DFT results

[WC] Y2VAsO8 in I-4m2: excess enthalpy over a mechanical mixture of I41/amd YVO4 and I41/amd YAsO4 = -0.199 meV per atom